Computed values

| crystal | space group | system | functional | isomer shift against CaSnO3 or SnO2 (Sn) [mm/s] | quadrupole splitting (Sn) [mm/s] | field gradient Vzz (Sn) [×10²¹ V/m²] | field gradient's asymmetry (Sn) |
|---|---|---|---|---|---|---|---|
| Al4SnO7 | Pmn21 | 119Sn Mössbauer spectrum | r2SCAN meta-GGA | 3.43 | 1.60 | -19.3 | 0.01 |
| Na2SnTeO6 | P-31c, trigonal | 119Sn Mössbauer resonance | r2SCAN meta-GGA | 0.18 | -0.40 | 4.85 | 0.00 |
| calcium tin chloride CaSn2Cl6 | P2_1/c, monoclinic | 119Sn Mössbauer resonance | r2SCAN+rVV10 | 4.00 | 0.73 | -8.82 | 0.12 |
| Hf-Ni-Sn compound HfNi6Sn | P4/mmm, tetragonal | 119Sn Mössbauer resonance | r2SCAN meta-GGA | 1.38 | -0.06 | 0.72 | 0.00 |
| Ni-Ga-Sn compound Ni9GaSn2 | P4/mmm, tetragonal | 119Sn Mössbauer resonance | r2SCAN meta-GGA | 1.41 | -0.11 | 1.31 | 0.00 |
| yttrium rhodium tin phosphide YRh5SnP2 | P4/mmm, tetragonal | 119Sn Mössbauer resonance | r2SCAN meta-GGA | 1.44 | -0.04 | 0.52 | 0.00 |
| chromium tin telluride CrSnTe3 | P2_1/m, monoclinic | 119Sn Mössbauer resonance | r2SCAN+rVV10 | 2.66 | 0.19 | -2.04 | 0.87 |
| manganese rhodium tin boride Mn2Rh5SnB2 | P4/mbm, tetragonal | 119Sn Mössbauer resonance | r2SCAN meta-GGA | 1.38 | -1.00 | 12.1 | 0.00 |
| ordered Sr0.5Ca0.5ZnSn | P-3m1, trigonal | 119Sn Mössbauer resonance | r2SCAN meta-GGA | 1.73 | 0.36 | -4.30 | 0.00 |
| Ta-Ru-Pd-Sn compound Ta2RuPdSn2 | I-42d, tetragonal | 119Sn Mössbauer resonance | r2SCAN meta-GGA | 1.41 | 0.34 | -3.73 | 0.84 |
| tin(II) oxide carbodiimide | Pccn, orthorhombic | 119Sn Mössbauer resonance | r2SCAN meta-GGA | 3.00 | 2.10 | -25.1 | 0.24 |
| LiSnAsF6 | P3, trigonal | 119Sn Mössbauer resonance | r2SCAN+rVV10 | 3.47 | 2.04 | -24.6 | 0.00 |